Simulation summary

We ran r²SCAN+D4 on CdSb2S3Br2 [C2/m] and found that its energy of formation is -0.60 eV/atom. When Al4YB [P6/mmm, No. 191] is calculated with r²SCAN, the energy of formation is -0.18 eV/atom. We ran r²SCAN on Heusler AlMnRh2 and found that its energy of formation is -0.85 eV/atom. We ran r²SCAN on Li2BaPt [Pmmn] and found that its energy of formation is -0.48 eV/atom. We ran r²SCAN on Al6RaGe2 [I4/mmm, No. 139] and found that its energy of formation is -0.17 eV/atom. When BiNb7 [Im-3m, No. 229] is calculated with r²SCAN, the energy of formation is 0.03 eV/atom. When Rh3YB2 [P6/mmm, No. 191] is calculated with r²SCAN, the energy of formation is -0.77 eV/atom. When BaCN2 [R-3m, No. 166] is calculated with PBEsol, the energy of formation is -0.83 eV/atom. When BaCN2 (phase not stated) is measured, the formation enthalpy is -63.8 kcal/mol (298 K). When W2Si [I4/mcm, No. 140] is calculated with r²SCAN, the energy of formation is -0.14 eV/atom. When Tl7RhSr2 [P4mm, No. 99] is calculated with r²SCAN, the energy of formation is -0.21 eV/atom. When Pd2Zr [I4/mmm, No. 139] is calculated with r²SCAN, the energy of formation is -0.79 eV/atom. We ran r²SCAN on Zn2RbAs2H [P3m1, No. 156] and found that its energy of formation is -0.35 eV/atom. We ran r²SCAN on PtCa2I2 [R-3m, No. 166] and found that its energy of formation is -1.35 eV/atom. We ran r²SCAN on Th2GeN2Se2 [R-3m, No. 166] and found that its energy of formation is -1.59 eV/atom. When Cu2AgPSe4 [Pmn21, No. 31] is calculated with r²SCAN, the energy of formation is -0.19 eV/atom. We ran r²SCAN on sinoite (Si2ON2) and found that its energy of formation is -1.85 eV/atom. As measured, it has a formation enthalpy of -887.5 kJ/mol (sinoite, 298.15 K). We ran r²SCAN on tetragonal Ti2BiKO6 [P4mm, No. 99] and found that its energy of formation is -2.62 eV/atom. When Cs2Ge2O3 [I213, No. 199] is calculated with r²SCAN, the energy of formation is -1.56 eV/atom. When Sn3BaI8 [R-3m, No. 166] is calculated with r²SCAN+rVV10, the energy of formation is -0.87 eV/atom. We ran r²SCAN on NaCa4B3O9 [C2, No. 5] and found that its energy of formation is -2.99 eV/atom. When NiLaPO [P4/nmm, No. 129] is calculated with r²SCAN, the energy of formation is -2.13 eV/atom. When Rh2KAs2 [I4/mmm, No. 139] is calculated with r²SCAN, the energy of formation is -0.71 eV/atom. When KYCO3F2 [Pm, No. 6] is calculated with BEEF-vdW, the energy of formation is -2.77 eV/atom. When ordered In0.5Al0.5P [Pmc21, No. 26] is calculated with r²SCAN, the energy of formation is -0.55 eV/atom.